First-principles data

| crystal | symmetry | system | method | remark | isotropic hyperfine interaction with the ²⁹Si nucleus [MHz] | A_dip(²⁹Si) (A∥ = A_iso + 2A_dip) [MHz] |
|---|---|---|---|---|---|---|
| elemental silicon (Si) | - | Pt–Li complex (Pt_{Si}–Li_{i}), charge 0, spin 1/2, about C1 symmetry, nucleus: Si with 1 Pt at 2.34 Å, 3 Si at 2.37 to 2.38 Å and 1 Li at 2.66 Å, 2.34 Å from the atom with the most spin | DD-PBE0 on HSE06 geometries | the ground state is unsure; rough, as it's sensitive to the k-mesh; the isotropic part lacks core polarization | 18.5 | 0.92 |
| beta-Si3N4 | P63/m | interstitial Ir, charge 0, spin 1/2, about C1 symmetry, nucleus: Si with 4 N at 1.73 to 1.75 Å, 3.18 Å from the atom with the most spin | DD-PBE0 on HSE06 geometries | the isotropic part lacks core polarization | 1.83 | -0.47 |
| 4H-carborundum | - | Cl–Ti complex (ClC–TiSi), 4H polytype, charge 0, spin 1/2, on the quasi-cubic site of C and the quasi-cubic site of Si, about Cs symmetry, nucleus: Si with 4 C at 1.84 to 1.94 Å, 2.7 Å from the atom with the most spin, mean of 2 alike | HSE | the ground state is unsure; the isotropic part lacks core polarization | -24.9 | -0.97 |
| alpha-quartz silicon(IV) oxide | - | Al–Sn complex (AlSi–SnSi), charge 0, spin 1/2, about C1 symmetry, nucleus: Si with 4 O at 1.59 to 1.62 Å, 3.34 Å from the atom with the most spin | HSE | HSE06, which gave the structure, may spread the hole too far; the isotropic part lacks core polarization | 1.38 | -0.38 |